compound	space group	case	theory	remark	vacancy–Si distance (3 nearest Si atoms) [Å]	vacancy–Si distance (4th nearest Si atom) [Å]
4H-SiC	P63mc	vacancy on C's site, 4H polytype, quasi-cubic (k) C site, charge +2	r²SCAN	a lower structure may have been missed; this charge state may not be the stable one	2.00	2.08